Calculations on VAu (P4/nmm) (at 8 GPa) with r2SCAN yield a volumetric strain of -4.009 %. Measurements on unstrained FeSi (ε, B20, P213) find a band gap of 0.06 eV. Calculations on iron monosilicide (No. 221) (+2% biaxial strain in the (110) plane, other dimensions held) with HSE12s yield a calculated band gap of 0.0 eV. Calculations on AlGaZn$_4$ (No. 47) with PBEsol yield an E$_f$ of 0.0 eV atom⁻¹. Calculations on CoCu$_3$ (No. 166) with LDA yield a net magnetization of 0.3 Bohr magnetons per atom.